Calculations on tetragonal Sr<sub>2</sub>CdO<sub>3</sub> (I4/mmm) (at 16 GPa) with B3PW91 yield a calculated VBM–CBM gap of 3.65 eV.